MgHgCd2S4 [#121] was studied in r2SCAN, where its bulk modulus equals 60 GPa.
Ir3Si5 [#14] was studied in r2SCAN, where its bulk modulus equals 203 GPa.
Within r2SCAN, NaTmGeO4 [#62] is found to have a bulk modulus of 103 GPa.
Cu2SiTe2Se [#36] was studied in r2SCAN, where its bulk modulus equals 61 GPa.
Within r2SCAN+rVV10, Ge5Se6 [#12] is found to have a bulk modulus of 48 GPa.
HfZrTi2Sb2 [I4mm] was studied in PBEsol, where its bulk modulus equals 129 GPa.
Within r2SCAN, Sc5Se3 [Pnma] is found to have a bulk modulus of 78 GPa.
YZr2Ru3 [#123] was studied in r2SCAN, where its bulk modulus equals 164 GPa.